DFT results

FeLi3N2 (No. 72), uniaxially strained by -0.5% along [010] / PBEsol / longest center-to-vertex distance in the N coordination polyhedron: 2.133 angstrom / mean ε_trans: 0.037 %
InSc5N6 (No. 10), uniaxially strained by +2% along [010] / PBE / longest center-to-vertex distance in the N coordination polyhedron: 2.344 angstrom / mean ε_trans: -0.387 %
In2GaAl3N6 (Cm), +1.2% uniaxial strain along [100] / PBEsol / longest center-to-vertex distance in the N coordination polyhedron: 2.169 angstrom / mean ε_trans: -0.330 %
Nb2Hf2CN3 (No. 6), +0.75% biaxial strain parallel to (001) / r2SCAN / longest center-to-vertex distance in the N coordination polyhedron: 2.446 angstrom / (001) out-of-plane strain: -0.536 %
ordered In0.75Al0.25N (No. 6), +3% biaxial strain parallel to (001) / r2SCAN / longest center-to-vertex distance in the N coordination polyhedron: 2.255 angstrom / (001) out-of-plane strain: -2.312 %
In2Sc2YN5 (No. 71) / PBEsol / longest center-to-vertex distance in the N coordination polyhedron: 2.342 angstrom
Ga2In2N3As (No. 6), uniaxially strained by +1.5% along [100] / PBE / longest center-to-vertex distance in the N coordination polyhedron: 2.301 angstrom
Au4N3Br2Cl (No. 5), uniaxially strained by -3% along [100] / r2SCAN / longest center-to-vertex distance in the N coordination polyhedron: 2.080 angstrom / mean ε_trans: 1.031 %
ScBN2 (No. 12), +2.4% biaxial strain parallel to (001) / PBE / longest center-to-vertex distance in the N coordination polyhedron: 1.594 angstrom / (001) out-of-plane strain: -2.386 %
YIn3N4 (Cmmm), +0.75% biaxial strain in the (100) plane / PBE / longest center-to-vertex distance in the N coordination polyhedron: 2.428 angstrom / (100) out-of-plane strain: -0.489 %
GaB2N3 (No. 44), -0.8% biaxial strain parallel to (001) / PBEsol / longest center-to-vertex distance in the N coordination polyhedron: 1.625 angstrom / (001) out-of-plane strain: 0.534 %
Cr3ZrN4 (No. 65), at a pressure of 3 GPa / PBE / longest center-to-vertex distance in the N coordination polyhedron: 2.211 angstrom / volume change: -1.259 %
Nb2Ru2ZrN5 (No. 44) / PBE / longest center-to-vertex distance in the N coordination polyhedron: 2.316 angstrom
Hf2ZrNbN4 (Cmmm) / r2SCAN / longest center-to-vertex distance in the N coordination polyhedron: 2.266 angstrom
GeSi2N4 (No. 9), uniaxially strained by -2% along [001] / PBEsol / longest center-to-vertex distance in the N coordination polyhedron: 1.847 angstrom / mean ε_trans: 0.384 %
HfTaNb2N4 (P2/m), at 10 GPa / LDA / longest center-to-vertex distance in the N coordination polyhedron: 2.195 angstrom / volume change: -2.703 %